DFT results

According to HSE06 hybrid DFT, the (001) surface plane of LaAuZn2 (space group Cmcm) (6.8 Å thin film) has an E_vac − EF of 3.8 eV.
At the HSE06 hybrid DFT level, a (110) film of HfPtPb (about 11 Å thick, with Si for the outermost Pb) shows a calculated bandgap of 0.0 eV.
According to HSE06 hybrid DFT, HgAl2SeTe3 (space group P1) has a lattice parameter a of 6.121 Å, a b-axis lattice constant of 6.152 Å and a lattice constant c of 7.196 Å.
According to r2SCAN meta-GGA, a neutral missing yttrium atom (site 1 of 3) in Y5PdAl4 (space group P4/mmm) (40-atom cell, chemical potentials of the pure elements) has an energy of formation of 1.5 eV.